Calculated properties

triclinic MoAlSb11As11Te36 (P1, triclinic) was studied in r2SCAN+rVV10, where its V/N equals 31.3 A^3/atom.
The (1 0 2) face of Co2Si-type Sr2Ge was studied in DFT-r2SCAN, where its surface energy σ equals 0.68 J m⁻².
Within RPBE, the (001) surface of SmCo2Ge2 (I4/mmm) is found to have an E_ads(H) from RPBE of -0.18 eV, an E_ads(S) from RPBE of -2.57 eV and a RPBE adsorption energy difference E_ads(H) − E_ads(S) of 2.40 eV.
hexagonal SnTa2C (P63/mmc, hexagonal) was studied in DFT-r2SCAN, where its bulk elastic modulus equals 187 GPa.
Cs3Ti12N16 (R-3m) was studied in DFT-r2SCAN, where its bulk elastic modulus equals 135 GPa.
Within HSE06+D3, rhombohedral Bi2NiMgY (R3m, rhombohedral) is found to have a ρ of 8.50 g/cm^3 and a formation energy ΔEcp relative to the most competing phases of 46 meV/atom.
Within DFT-r2SCAN, the (0001) face of trigonal HfLaSbO6 (P312, trigonal) is found to have a surface energy σ of 1.11 J m⁻².
orthorhombic GaOF (Pmmn, orthorhombic) was studied in r2SCAN+rVV10, where its ρ equals 5.46 g/cm^3, its formation energy ΔEcp relative to the most competing phases equals 64 meV/atom and its cohesive energy per atom equals 4.69 eV/atom.
hexagonal InTaZr2C2 (P63/mmc, hexagonal) was studied in DFT-r2SCAN, where its E_form equals -0.82 eV/atom.
monoclinic Cr4Sr2KP4 (C2/m, monoclinic) was studied in r2SCAN+rVV10, where its E_form equals -0.71 eV/atom.
Within DFT-r2SCAN, the H_i defect in trigonal InMg2Sb2 (P-3m1, trigonal) is found to have a change in total magnetization of the cell upon insertion of one H atom of 0.00 Bohr magnetons.
The (10-11) face of hexagonal NbNaSeS (P63mc, hexagonal) was studied in r2SCAN+rVV10 (remark: may be polar), where its surface energy σ equals 1.11 J m⁻².
Within DFT-r2SCAN, the (1 0 0) face of orthorhombic Pt5SrGe2 (Immm, orthorhombic) is found to have a surface energy σ of 1.19 J m⁻².
Within the study of adsorption in HSE06 (starting from r2SCAN's structures), the (1 0 0) face of monoclinic Mn2CrB3O9 (C2/c, monoclinic) (slab: large) is found to have a HSE06 adsorption energy of OH of 1.58 eV.
A neutral N vacancy in LaWN3 (R3c) (N-rich) was studied in DFT-r2SCAN, where its E_f equals 1.69 eV.
Within DFT-r2SCAN, monoclinic Be16NiSi16As32 (P2, monoclinic) is found to have a net spin moment of 0.00 μB per atom.
Within r2SCAN+rVV10, monoclinic In2Se5 (Cc, monoclinic) is found to have a bulk elastic modulus of 21 GPa.
Within DFT-r2SCAN, rhombohedral TaTiZrLiC2S2 (R3m, rhombohedral) (spin polarization neglected) is found to have a V/N of 13.6 A^3/atom.
triclinic ordered ReSe1.5S0.5 (P-1, triclinic) was studied in DFT-r2SCAN, where its V/N equals 21.6 A^3/atom.
Within DFT-r2SCAN, triclinic ReW5RbAsTe7 (P1, triclinic) is found to have a shear modulus μ of 23 GPa and a Young's modulus of 58 GPa.
rhombohedral TiAl6NiO12 (R3c, rhombohedral) was studied in DFT-r2SCAN, where its shear modulus μ equals 138 GPa and its Young's modulus equals 348 GPa.
Within DFT-r2SCAN, monoclinic HfMgY2S6 (P21/c, monoclinic) is found to have a V/N of 21.1 A^3/atom.
Within r2SCANh, triclinic Al7Ga6MoSb6As7O (P1, triclinic) is found to have a theoretical minimum direct energy gap of 0.73 eV, a ρ of 4.73 g/cm^3 and a formation energy ΔEcp relative to the most competing phases of 237 meV/atom.
hexagonal AlInO3 (P63/mmc, hexagonal) was studied in DFT-HSE06, where its theoretical minimum direct energy gap equals 4.44 eV, its theoretical SOC-corrected band gap equals 4.11 eV, its ρ equals 5.83 g/cm^3 and its formation energy ΔEcp relative to the most competing phases equals 36 meV/atom.